Calculated properties

compound & symmetry & system & method & calculated direct band gap [eV] & median optical excitation energy [eV] \\
\hline
Sr3GeO & Pnma & at 2 GPa & MN12-SX & 0.732 & 2.824 \\